1. BiMgTaO6 (P42nm), (110)-oriented surface: r2SCAN+rVV10 VBM depth below vacuum (semi-local functional) 7.91 eV, electron affinity E_ea calculated with a semilocal XC functional 6.27 eV
2. Mg4Ge2Te3 (P63/mmc), (11-22)-oriented surface: r2SCAN+rVV10 (remark: perhaps lowered by a distortion) surface energy σ 0.59 J m⁻²